DFT results

Within PBEsol, nitrogen displaced off-center from the aluminum lattice site in AlMo3 (space group No. 223) (remark: not checked against measurements) is found to have a formation energy relative to that of N's most stable site (extreme Mo-rich limit, where a native defect costs no energy) of 0.58 eV, a formation energy relative to that of N's most stable site (extreme Al-rich limit, where a native defect costs no energy) of 2.62 eV and a formation energy relative to that of N's most stable site (chemical potentials midway between their two extremes) of 1.60 eV. Within HSE06, near-interface regular oxygen atom, a-HfO2 on a-In2O3 (1.6 Å into the amorphous In2O3 from interface 2, total charge +1, reaction: O-H → H on another O, sought towards the channel's middle) (remark: one path at one site in one model; the reactants have a lower arrangement; not checked against measurements) is found to have a forward barrier of 0.42 eV and a reaction energy (final less initial state) of -0.16 eV. Within transition-state theory on rev-vdW-DF2//r²SCAN+rVV10, the reaction [CHO2]* + HfCl4 → Cl* + [CHO2]HfCl3 at a full inhibitor layer of HCOOH (bound by HCOOH + NH2* → CHO2* + NH3; 4.3 per nm²), less one molecule per cell, on a-Si3N4 slab terminated by NH2 (4.3 nm⁻²) and NH (4.3 nm⁻²) (1.16 nm² cell, gas at 10 Pa) (remark: not checked against measurements; its edge-sharing tetrahedra may be unusually reactive; one patch of a glass that a learned potential made; the slab has a lower form; with estimated vibrations) is found to have a Arrhenius activation energy of desorption of the gaseous product (250 °C) of 0.95 eV and a log10 of the rate constant of desorption of the gaseous product in s⁻¹ (250 °C) of 9.7. A surface Ti atom (bonded to 4 O, and to 2 F of the adsorbate; 0.6 Å below the adsorbate-free surface's top heavy atom) beside reacted F2 (split into 2 × F (on Ti)) on bare anatase TiO2(101) (coverage 0.86 per nm²) was studied in r²SCAN+rVV10 (remark: other products may be lower), where its shortest bond length Ti-O equals 1.91 Å, its longest bond length Ti-O equals 2.04 Å, its shortest bond length Ti-F (to the adsorbate) equals 1.77 Å and its longest bond length Ti-F (to the adsorbate) equals 2.01 Å. A W-on-Ga substitution in cubic GaP (net spin 1 μB at charge 0 and 0 μB at charge -1) was studied in HSE06 (remark: such values missed their lab check), where its relaxation energy (charge 0, from the geometry of charge -1) equals 0.08 eV, its Huang Rhys factor (charge 0, from the geometry of charge -1) equals 2.9, its effective phonon energy (charge 0, along the 0/-1 configuration coordinate) equals 24 meV, its relaxation energy (charge -1, from the geometry of charge 0) equals 0.08 eV, its Huang Rhys factor (charge -1, from the geometry of charge 0) equals 2.9 and its effective phonon energy (charge -1, along the 0/-1 configuration coordinate) equals 24 meV. wurtzite-structure GaN with 8.33% of its cation sites occupied by La ((0001) film at 0% biaxial strain, one quasi-random Ga44La4N48 cell, single domain) was studied in PBEsol (remark: not checked against measurements), where its piezoelectric constant e33 equals 0.93 C/m², its piezoelectric constant e31 equals -0.49 C/m², its piezoelectric constant e15 equals -0.36 C/m² and its piezoelectric constant e31,f of a clamped film equals -0.78 C/m². Within optB88-vdW//rev-vdW-DF2, atomic Ni adsorbed on Al/Ni-terminated NiAl(110) precovered with 2.4 Ni(Cp) per nm² (1.64 nm² cell) (remark: the same calculation in rev-vdW-DF2 missed its lab check on clean surfaces) is found to have a formation energy (against Ni(s)) of 0.52 eV. Within PBE0-D3(BJ), the gas-phase reaction Rh(iPr-amd)(chd) + H2 → RhH(chd) + HiPr-amd (chd: 1,3-cyclohexadiene, iPr-amd: N,N'-diisopropylacetamidinato) (remark: not checked against measurements) is found to have a reaction enthalpy at 298 K of 142.5 kJ/mol and a reaction entropy at 298 K and 1 bar of 81 J/(mol K). gaseous In(SH) (name: (sulfanyl)indium) was studied in ωB97M-V//ωB97X-D3(BJ), where its S 3p share of the orbital emptied by vertical ionization equals 51 %, its In 5s share of the orbital emptied by vertical ionization equals 30 %, its In 5p share of the orbital emptied by vertical ionization equals 14 %, its share of the orbital emptied by vertical ionization that lies outside the free atoms' occupied shells equals 4 % and its root-mean-square radius of the orbital emptied by vertical ionization equals 2.1 Å. a bilayer of α-In2Se3 (fourfold side down) on α-In2Se3 (fourfold side up) in AcBbA AbBcA stacking (under a vertical pressure of 8 GPa, sites lettered from the bottom, anions in capitals) was studied in optB86b-vdW (remark: not checked against measurements; a layer's own planes slip at some shifts, so it may keep its form only by symmetry; the stacking is a saddle in r2SCAN+rVV10 once the layers' own planes may shear; sensitive to the choice of valence shells), where its energy (enthalpy) relative to AcBbA BcCaB stacking equals 648.77 meV per unit cell and its interlayer spacing between the facing atomic planes equals 3.154 Å. R3m-phase InGaZnO4 doped on the Zn site at Zr/(Zr + Zn) = 25 at.% (3.1×10²¹ Zr atoms/cm³) (crystal with Ga and Zn in separate layers, periodic array of neutral dopants, at the undoped r2SCAN lattice, no spin-orbit coupling) was studied in r2SCAN (remark: not checked against measurements), where its band velocity relative to the undoped band's (corrected for the array's band folding, at the Fermi surface) equals 0.95, its spectral weight kept by the unfolded band (at the Fermi surface) equals 86 %, its share of the band on Zr (at the Fermi surface) equals 4.7 % and its share of the band on the replaced atom before doping (at the Fermi surface) equals 1.9 %. An O atom (bonded to 3 In and 1 Ga; 2.65 Å from the defect) at interstitial H (charge -1; as H on metal; nearest metals Ga at 1.6 Å, In at 2.5 Å, In at 2.8 Å, In at 3.1 Å and Ga at 3.2 Å) in amorphous InGaZnO4 was studied in LAK on r²SCAN geometries (remark: such values missed their lab check; a learned potential made the glass; usually not the lowest form at this charge), where its quadrupole coupling C_Q of ¹⁷O equals 1.88 MHz. Within scalar-relativistic r²SCAN, a free pair of neutral zirconium and rhenium atoms (lowest electronic state found, classical scattering by the repulsive part of the potential, Zr striking Re at rest, by laboratory energy) (remark: not checked against measurements) is found to have a nuclear stopping cross section (at 149 eV) of 309 eV Å², a nuclear stopping cross section (at 447 eV) of 633 eV Å², a nuclear stopping cross section (at 1490 eV) of 1250 eV Å² and a nuclear stopping cross section (at 4470 eV) of 2090 eV Å². Co (space group No. 194) (in compression along [10-10], other stresses relaxed) was studied in PBEsol, where its distance between the Co-Co neighbours that the load stretches most (at 0% compressive strain) equals 2.458 Å, its distance between the Co-Co neighbours that the load stretches most (at 0.8% compressive strain) equals 2.466 Å, its distance between the Co-Co neighbours that the load stretches most (at 2% compressive strain) equals 2.480 Å, its distance between the Co-Co neighbours that the load stretches most (at 4% compressive strain) equals 2.509 Å, its distance between the Co-Co neighbours that the load stretches most (at 6% compressive strain) equals 2.547 Å and its distance between the Co-Co neighbours that the load stretches most (at 8% compressive strain) equals 2.608 Å. Within r2SCAN, H at an interstitial site in amorphous In-Zn oxide (In:Zn = 2:1 at. ratio) (charge +1, as a hydroxyl whose O is bonded to Zn at 2.13 Å, In at 2.17 Å, In at 2.27 Å, with the next O 1.97 Å from H) (remark: a learned potential made the glass; this method's wavenumbers just missed their lab check) is found to have a harmonic O-H stretch wavenumber of 3501 cm-1, a O-H bond length of 0.978 Å and a Bader charge of H of 0.60 e. The reaction [C6H13S]* + HfCl4 → Cl* + [C6H13S]HfCl3 at a full inhibitor layer of hexanethiol (bound by HexSH + OH* → C6H13S* + H2O; 4.2 per nm²), less one molecule per cell, on non-crystalline HfO2 with 6.7 surface OH groups per square nanometer (1.19 nm² cell, gas at 10 Pa) was studied in transition-state theory on optB88-vdW//r²SCAN+rVV10 (remark: not checked against measurements; a lower path may exist; from a constrained structure, not a true saddle; one patch of a glass that a learned potential made; the products lie above the transition state; the top may be a constrained point on the way into the layer; with estimated vibrations), where its log10 of the rate constant of the reaction from the adsorbed state in s⁻¹ (250 °C) equals 2.2. Within rev-vdW-DF2//r²SCAN+rVV10, tetrakis(tert-butoxo)hafnium adsorbed on a full inhibitor layer of trimethoxy(propyl)silane (bound by Si(nPr)(OMe)3 → SiC5H13O2* + CH2O* + ½ H2; 2.0 per nm²), less one molecule per cell, on bare W(110) (1.48 nm² cell) (remark: not checked against measurements; the reference layer relaxed to a lower form) is found to have a molecular adsorption energy (negative if bound) of -1.08 eV. Cl substituting for Si at the coincidence interface of B20 CoSi(001) with N-terminated TiN(111) (substituting on the most open Si site, one solute atom per 1.15 nm², matched at 6:15 surface cells, rotated by 0°, TiN strained by 1.5% and -2.4%) was studied in r2SCAN (remark: not checked against measurements; an idealized interface, with no sites tried inside the TiN; the host has moments that may be an artifact; the interface was relaxed in a higher electronic state), where its segregation energy from a substitutional site in bulk CoSi (negative if bound) equals -1.96 eV. Within PBEsol ΔSCF on r²SCAN+rVV10 geometries, a Cl atom (in BClH2N; bonded to B) of the adsorbed product of the step O-BCl2* + NH3 → O-BCl(NH2)* + HCl (earlier: BCl3 binds at O-H and loses Cl as HCl) on silanol-terminated SiO2 (α-cristobalite, (101) face) with 4.9 single ≡Si–OH sites per nm² (coverage 0.61 per nm²) (remark: its lab check passed, but had no case like this; the product may have lower forms) is found to have a core-level Cl 2p3/2 binding energy (from the vacuum level of the adsorbate-free surface, calibrated to one measured line) of 205.79 eV. Within r²SCAN with semicore states, an In atom (bonded to 6 O at 2.06 to 2.38 Å) in a-InGaZnO (In:Ga:Zn = 2:1:3) (defect-free, quenched sample 2) (remark: such values missed their lab check, which had only other elements; a learned potential made the glass; the sign means little, as η is near 1) is found to have a quadrupole coupling C_Q of ¹¹⁵In of -310 MHz. the reaction GaH2(PH3)(g) → GaH2(g) + PH3(g) was studied in CCSD(T)//ωB97X-D3(BJ) (remark: not checked against measurements), where its bond dissociation energy at 0 K equals 0.45 eV. Within rev-vdW-DF2//r²SCAN+rVV10, a full inhibitor layer of (dimethylamino)trimethylsilane (bound by SiMe3(NMe2) + H* → SiC3H9* + C2H7N) on amorphous Al2O3 with 7.2 OH per nm² (1.11 nm² cell, 2.7 molecules per nm²) (remark: r2SCAN+rVV10 missed its lab check on layers' densities and losses; one patch of a glass that a learned potential made; the slab has a lower form) is found to have a mean reaction energy per molecule of -0.95 eV and a reaction energy of putting back the most weakly held molecule of -0.95 eV. Within a mean-field microkinetic model on optB88-vdW//rev-vdW-DF2 (worse than guessing on published processes), thermal ALD of WSi2 on Si-terminated tetragonal WSi2(112) from W(CO)6, then SiH3N(CH3)2 (doses: 10 Pa for 2 s then 100 Pa for 10 s, with 5 s purges) (remark: this model missed its lab check; growth from the precursor alone may be false; the model has no sink for the precursor's carbon, so any that stays limits growth; saturation is unsure, as dense layers rebuild the surface; no growth of WSi2, with solid SiC favoured; that may be false, as this functional puts deposition too far uphill) is found to have a net Si growth per cycle (200 °C) of 0.035 atoms/nm² and a net W growth per cycle (200 °C) of 0.018 atoms/nm². An In atom (with a share of the trapped electrons; neighbours O at 2.15, 2.23, 2.31, 2.48, 2.56 and 2.58 Å; nearest metal In at 2.87 Å; 3.04 Å from the defect) at interstitial H (charge -1; as a hydroxyl; nearest metals In at 2.7 Å, In at 2.7 Å, Ga at 2.9 Å, In at 3.0 Å and In at 3.0 Å) in amorphous InGaO_x (In/Ga = 1/1) was studied in r2SCAN (remark: a learned potential made the glass; metals trap two of the electrons, and in HSE06 such forms are almost never as stable as charge +1), where its gain of s electrons in the atom's sphere (relative to the same atom without the defect) equals 0.14. A surface Ru atom (bonded to 6 Al and 4 Ru, and to O of the adsorbate; level with the adsorbate-free surface's top heavy atom; one of 2 alike) beside intact adsorbed OH on clean RuAl(110) (coverage 1.00 per nm²) was studied in r²SCAN+rVV10, where its shortest bond length Ru-Al equals 2.50 Å, its longest bond length Ru-Al equals 2.79 Å, its shortest bond length Ru-Ru equals 2.89 Å, its longest bond length Ru-Ru equals 3.01 Å and its bond length Ru-O (to the adsorbate) equals 2.23 Å. Within r2SCAN, a near-interface As vacancy at Al2O3 on cation-terminated In0.5Ga0.5As(001) (4.8 Å into the In0.5Ga0.5As from interface 2, the lower cation-terminated (001) face of In0.5Ga0.5As against Al2O3, at a site bonded to 2 Ga + 2 In, Fermi level at the VBM of In0.5Ga0.5As, against grey As) (remark: one site in one model; the defect moves or rebonds away from this site; not converged with the cell's size; not checked against measurements) is found to have a formation energy (charge -3) of 4.89 eV. the aqueous deprotonation with ligand loss [Ga(C4H4O6)(H2O)4]⁺ → [Ga(C4H3O6)(H2O)3] + H2O + H⁺ (ligand, in any protonation state: L-tartrate) was studied in LC-ωPBE-D3(BJ)/SMD//B3LYP-D4 with no outer waters and a literature proton hydration energy (remark: the same calculation in ωB97M-V/SMD missed its lab check; the method's mean absolute error on like measurements is 4.1 log units), where its pKa at 25 °C equals 0.5. A vacancy on B's site in BN (space group F-43m) (charge -3, no free-carrier scattering, 1e20 defects/cm³) was studied in HSE06 (partly with r²SCAN force constants) + T-matrix and Boltzmann transport (remark: the same calculation in r2SCAN missed its lab check on dopants that give free carriers; the defect's scattering is probably a little low; a lower structure may have been missed; this charge state may not be the stable one), where its lattice thermal conductivity at 200 K equals 965 W/(m K), its lattice thermal conductivity at 400 K equals 364 W/(m K) and its lattice thermal conductivity at 600 K equals 279 W/(m K). Within ωB97M(2)//PBE0-D3(BJ), the gas-phase reaction CrF3 → CrF2 + F is found to have a bond dissociation enthalpy at 298 K of 455.6 kJ/mol. Within r2SCAN, a C interstitial paired with a H interstitial defect in 4H-SiC (4H polytype, charge +1, Cs symmetry, atom: the defect's H, with 1 C as neighbours) is found to have an on-site force constant (stiffest axis, with all other atoms held) of 30.2 eV/Å², an on-site force constant (middle axis, with all other atoms held) of 7.46 eV/Å², an on-site force constant (softest axis, with all other atoms held) of 4.98 eV/Å² and a harmonic zero-point energy with H less that with D of 96 meV. Cu(C2O4)2(H2O)²⁻ (aq) (square pyramidal, doublet, ligand bound by 4 carboxyl O; ligand, in any protonation state: oxalate) was studied in ωB97M-V/SMD//B3LYP-D4 with 12 explicit outer waters, where its total intrinsic atomic orbital charge on the outer waters equals -0.37 e. B-doped rutile TiO2 with 1 B replacing Ti and 1 interstitial H per 8 formula units (lowest arrangement found, stress-free, space group P1, the ideal rutile cell's axes a ≤ b) was studied in LDA (remark: not checked against measurements; undoped rutile TiO2 comes out much too soft; includes local shifts around the defects), where its mean polar displacement of Ti along a equals 0.003 Å, its mean polar displacement of Ti along b equals 0.032 Å and its mean polar displacement of Ti along c equals 0.068 Å.